GaAl5N6 in P31m, #157 was studied in PBE0@PBE, where its calculated energy band gap equals 5.60 eV. A sheet of Bi2SbAsS3Te3 was studied in revTPSS (remark: doubtful), where its ionization potential (IP) equals 6.01 eV. SnSi2GeO8 in Pm was studied in rigid-ion Morse (force field), where its highest Γ-point phonon frequency of the simulation cell equals 968.7 cm^-1 and its enthalpy of mixing ΔH_mix from the P2/m end members SnSi3O8 and SnGe3O8 equals 5.376 meV/atom. A (11-20) slab of MoRuN2 in P63/mmc, #194 (t_film = 7.1 Å) was studied in optB88-vdW (remark: doubtful: it includes the strain energy of another functional's geometry), where its surface energy per unit area equals 2.11 J m⁻².